## In5AlAs3Sb3 (space group Amm2), neutral Al-on-Sb antisite (6-fold site), 24-atom cell, from the pure elements
PBEsol results
remark: doubtful
defect formation energy: 0.8 eV

## wolframite-type scandium tantalate
HSE06 results
calculated band gap: 5.8 eV

## Ca2Sn3O8 (space group C2/m), Ta substituting for Sn (site 1 of 2), 1 in 6
BEEF-vdW results
remark: doubtful: it includes the strain energy of another functional's geometry
substitution energy: -2.7 eV

## B2 nickel monoaluminide (space group Pm-3m, no. 221), vanadium replacing nickel, substituted fraction x = 1/16
PBEsol results
substitution energy: 1.9 eV

## Nb4NiInC2 (space group P-6m2, no. 187), (11-20) face, slab thickness = 6.2 Å
HISS results
density of states within about 0.2 eV of the Fermi level: 0.418 states/eV per atom

## HfTiGe (space group I4/mmm, no. 139), (001) face, slab thickness = 7.4 Å
HSE06 results
remark: doubtful: it includes the strain energy of another functional's geometry
surface energy: 1.9 J/m2

## AgCd2AlS4 (space group I-42m, no. 121), (100) face, slab thickness = 5.7 Å
HSE03 results
remark: doubtful: it includes the strain energy of another functional's geometry
surface energy: 0.6 J/m2

## MoCuAl2 (space group Cmmm, no. 65), neutral aluminum antisite on the molybdenum site, 32-atom supercell, elemental reference states
HSE06 results
remark: doubtful: it includes the strain energy of another functional's geometry
defect formation energy: 0.3 eV

## Ag2In2Te3S (space group C2, no. 5)
PBEsol results
energy of mixing from AgInTe2 and AgInS2 in the I-42d structure: 14.16 meV/atom

## Hf2Zr3N4 (space group P-3m1, no. 164), (10-10) face, slab thickness = 11.1 Å
BEEF-vdW results
density of states within about 0.2 eV of the Fermi level: 0.570 states/eV per atom

## Pd5Sn (space group Cmmm, no. 65), neutral palladium monovacancy (site 1 of 3), 36-atom host supercell
MS-PBEl results
density of states within about 0.4 eV of the Fermi level: 0.732 states/eV per atom

## La3Pd2Ge4 (space group C2/m, no. 12)
TASK results
density of states within about 0.4 eV of the Fermi level: 0.438 states/eV per atom